[MVS] ordered AgBSe0.5Te1.5 (C2), (001) biaxial strain, ε∥ = +3%, ε⊥ = 0: calculated Eg^dir = 1.835 eV
[GFN1-xTB (tight binding)] ordered AlP0.5As0.5 (R3m) (remark: without LO-TO splitting): maximum zone-center phonon frequency (no LO-TO splitting) = 393 cm-1
[N12] Nb4ZnSnC2 (P-6m2): E_f = -0.52 eV atom⁻¹
[SevenNet-0 (machine-learned potential)] LaSeF (R-3m) (remark: without LO-TO splitting): maximum zone-center phonon frequency (no LO-TO splitting) = 326 cm-1